Calculated properties

- an O vacancy with added 2 H near the interface of Si4O5N2 on Si(001), 4.7 Å into the amorphous Si4O5N2 from interface 1: HSE06 (remark: one site in one model; one charge is only metastable; the passivant doesn't stay bonded at the defect; the defect moves or rebonds away from this site; its rebonding leaves an atom further out short of a bond; this method missed its lab check) +4/+3 trap level above the silicon valence band edge -1.06 eV, +3/+2 trap level above the silicon valence band edge -0.31 eV
- a regular Si-Si bond with added 2 Cl near the interface of SiO2 on Si(001) (model 2), 1.9 Å into the Si from interface 1: HSE06 (remark: one site in one model; one charge is only metastable; the defect moves or rebonds away from this site; its rebonding leaves an atom further out short of a bond; this method missed its lab check) +2/+1 trap level above the silicon valence band edge -0.29 eV